1. Zn primary knock-on atom in GaAs: VASP (LDA) threshold displacement energy 5.76 eV, minimum incident electron energy to displace an atom 150 keV, energy stored in the Frenkel pair 3.36 eV, activation energy Ea for return to the lattice site 0.217 eV
2. Al knock-on atom in silicon strained by −1%: VASP (LDA) threshold displacement energy 8.25 eV, energy stored in the Frenkel pair 4.70 eV, activation energy Ea for return to the lattice site 0.834 eV, relaxation volume of the pair -22.8 Å^3
3. Hg knocked out of GaP at +1.5% strain: VASP (LDA) threshold displacement energy 9.54 eV, minimum incident electron energy to displace an atom 563 keV, energy stored in the Frenkel pair 4.95 eV, relaxation volume of the pair -1.28 Å^3
4. Hg PKA in InP (ε = −1.72%): VASP (LDA) threshold displacement energy 8.58 eV, minimum incident electron energy to displace an atom 520 keV, energy stored in the Frenkel pair 3.74 eV, relaxation volume of the pair -14.2 Å^3
5. Tl PKA in GaP (ε = +1.5%): VASP (LDA) threshold displacement energy 13.1 eV, minimum incident electron energy to displace an atom 717 keV, energy stored in the Frenkel pair 6.28 eV, relaxation volume of the pair 0.366 Å^3
6. In PKA in AlAs (ε = +1.5%): VASP (LDA) threshold displacement energy 10.4 eV, minimum incident electron energy to displace an atom 392 keV, energy stored in the Frenkel pair 5.28 eV, relaxation volume of the pair -2.76 Å^3
7. Tl PKA in GaSb (ε = −0.5%): our DFT code (PBE, frozen lattice) threshold displacement energy 7.37 eV, minimum incident electron energy to displace an atom 470 keV, energy stored in the Frenkel pair 5.18 eV, activation energy Ea for return to the lattice site 2.19 eV
8. In primary knock-on atom in GaAs: VASP (LDA) threshold displacement energy 11.0 eV, minimum incident electron energy to displace an atom 409 keV, energy stored in the Frenkel pair 4.69 eV, relaxation volume of the pair -5.06 Å^3
9. Ga PKA in GaAs (ε = −2.5%): PBEsol Born-Oppenheimer dynamics threshold displacement energy 7.65 eV
10. Tl PKA in InAs (ε = +1%): VASP (LDA) threshold displacement energy 8.13 eV, minimum incident electron energy to displace an atom 506 keV, activation energy Ea for return to the lattice site 0.402 eV, relaxation volume of the pair -10.8 Å^3
11. Cd PKA in GaSb (ε = −2.5%): VASP (LDA) threshold displacement energy 6.78 eV, minimum incident electron energy to displace an atom 274 keV, energy stored in the Frenkel pair 2.54 eV, activation energy Ea for return to the lattice site 0.312 eV
12. Cd primary knock-on atom in GaP: VASP (LDA) threshold displacement energy 9.45 eV, activation energy Ea for return to the lattice site 0.339 eV, relaxation volume of the pair -5.66 Å^3